Calculations on an ordered monolayer of the phosphonic acid C8H19O3P (R-PO(OH)2 → RPO3H* + ½ H2, R = octyl) on Pd(111) (clean surface) (molecules packed at 3.81 per nm², 1 to a cell) with BEEF-vdW on rev-vdW-DF2 geometries (remark: not checked against measurements; r2SCAN+rVV10's magnetism here may be an artefact; without spin, though the layer may be magnetic) yield a SAM formation energy per molecule vs the unfunctionalized surface and gas-phase precursor (negative if exothermic) of -0.96 eV. With rev-vdW-DF2, we obtain for an ordered monolayer of the silanetriol C7H10O3Si (O-H* + R-Si(OH)3 → O-Si(OH)2R* + H2O, R = benzyl) on (0001)-oriented β-Si3N4 functionalized with OH (6.0 nm⁻²) and NH (6.0 nm⁻²) (molecules packed at 2 per nm², 1 to a cell) (remark: not checked against measurements; the silanes aren't cross-linked; the uncoated surface has a lower, rebuilt form) a SAM formation energy per molecule vs the unfunctionalized surface and gas-phase precursor (negative if exothermic) of -0.92 eV and an area-normalised energy of reaction between the uncoated substrate and the vapour (negative when exothermic) of -1.8 eV/nm².